First-principles data

| Crystal | System | Functional | Remark | Result |
|---|---|---|---|---|
| reaction RuCl* → Ru* + Cl* on Ru/Si-terminated CsCl-type RuSi(110) | - | RPBE//rev-vdW-DF2 | this method puts whole depositions too far uphill | energy change of the surface reaction, each species adsorbed on its own 0.95 eV |
| the reaction CH3* → CH2* + H* on Al-terminated Al3Ta(110) | - | r²SCAN+rVV10//rev-vdW-DF2 | not checked against measurements | energy change of the surface reaction, each species adsorbed on its own 0.62 eV |
| pristine Cu(111) | reaction HfCl4 → HfCl3* + Cl* at a full inhibitor layer of hexafluoroacetylacetone (enol) (bound by Hhfac → C5HO2F6* + ½ H2; 2.7 per nm²), in-plane cell area 1.48 nm² | r²SCAN+rVV10 | not checked against measurements; the inhibitors move aside, over an unknown barrier | energy change of reaction from isolated reactants to adsorbed products -1.38 eV |
| otherwise adsorbate-free Si(001)-2×1 at −3.0% in-plane strain | reaction BH2* → BH* + H* (decomposition of an adsorbed fragment; the group's H moves to a surface Si atom that is three or more bonds from its site, and its B atom bonds to a surface Si atom that is two bonds from its site) at the two atoms of one dimer (Si-BH2 and Si-H), in-plane supercell area 2.22 nm² | rev-vdW-DF2//r²SCAN+rVV10 | not checked against measurements; a state with two lone dangling bonds may have a lower, spin-polarized form; the surface rearranged as it relaxed | reaction energy (negative = exothermic) -0.14 eV |
| bare C54-TiSi2(001) | reaction [C4H10O3P]H* + Hf(NMe2)4 → [C4H10O3P]Hf(NMe2)3* + HNMe2 (Hf(NMe2)4 = tetrakis(dimethylamido)hafnium) at a full inhibitor layer of butylphosphonic acid (bound by BuPO3H2 → PC4H10O3* + H*; 3.8 per nm²), 1.57 nm² cell | optB88-vdW//r²SCAN+rVV10 | not checked against measurements; other bonds change too; the slab has a lower form | energy change of reaction from isolated reactants to adsorbed products -1.56 eV; ΔEr for non-interacting reactants going to non-interacting products -0.55 eV |
| detachment of acac from BH2 in BH2OC(CH3)(CHC(CH3)(O))* on Mo(321), with both fragments remaining adsorbed | acac: acetylacetonate | r²SCAN+rVV10//rev-vdW-DF2 | not checked against measurements | energy change of the surface reaction, each species adsorbed on its own -0.95 eV |
| the reaction cyclo[CCCHCHCCHCHCH]* → CCHCHCHCCHCHC* on Rh(111) | - | rev-vdW-DF2 | not checked against measurements | energy change of the surface reaction, each species adsorbed on its own -0.56 eV |
| SiHI3(a) → SiI3(a) + H(a) on the Si-terminated (10-12) face of NbSi2 | - | r²SCAN+rVV10//rev-vdW-DF2 | not checked against measurements; an adsorbate has partly split | energy change of the surface reaction, each species adsorbed on its own -0.30 eV |